{"formula": "Na2BaBeI6", "sg": "Cmc21", "xc": "HSE06", "computed Eg^dir [eV]": 4.42, "computed band gap in the presence of spin-orbit coupling [eV]": 4.27}